Simulation summary

AgCo2AlO4 (silver cobalt aluminum oxide) (C2/m) by DFT-PBEsol => E_form -1.05 eV atom⁻¹
Sn3C2Ge (P3m1) by rSCAN (remark: doubtful: it includes the strain energy of another functional's geometry) => E_form 0.72 eV atom⁻¹
Cu6SeS5 (P3m1) by r2SCAN+SOC (remark: doubtful: it includes the strain energy of another functional's geometry) => E_form -0.28 eV atom⁻¹
In2Ga2P3Bi (Cm) by PET-OMat-S (machine-learned potential) => E_form -0.16 eV atom⁻¹
In7P5As2 (Imm2), Imm2 order with 48% unlike pairs by DFT-PBEsol => E_form -0.20 eV atom⁻¹
BiPd4Li2AsO8 (P4mm) by DFT-r2SCAN (remark: doubtful: it includes the strain energy of another functional's geometry) => E_form -1.16 eV atom⁻¹
TiTa2NbN4 (titanium tantalum niobium nitride) (P2/m) by DFT-PBEsol => E_form -1.33 eV atom⁻¹
CrW2NbC4 (chromium tungsten niobium carbide) (Pmm2) by MACE-MPA-0 (machine-learned potential) => E_form -0.05 eV atom⁻¹
La2YAlO6 (lanthanum yttrium aluminum oxide) (Amm2) by DFT-PBEsol => E_form -3.41 eV atom⁻¹
Ba2PbHfO6 (Fm-3m) by PW91 => E_form -2.61 eV atom⁻¹
Fe5Co2MnNi2 (P4/mmm) by DFT-PBE (remark: doubtful: it includes the strain energy of another functional's geometry) => E_form 0.04 eV atom⁻¹
intermetallic Pd3Ag2CuSn2 (Pmm2) by WC (remark: doubtful: it includes the strain energy of another functional's geometry) => E_form -0.26 eV atom⁻¹
Cd2Hg2SeTe3 (Pmmm) by DFT-PBEsol => E_form -0.17 eV atom⁻¹
VAlN (vanadium aluminum nitride) (P4/nmm) by PET-MAD-S 1.6 (machine-learned potential) => E_form -0.70 eV atom⁻¹
AlGa2N3 (aluminum gallium nitride) (P3m1) by DFT-PBE (remark: doubtful: it includes the strain energy of another functional's geometry) => E_form -0.75 eV atom⁻¹
GeSiO4 (F-43m) by DFT-PBE => E_form -2.12 eV atom⁻¹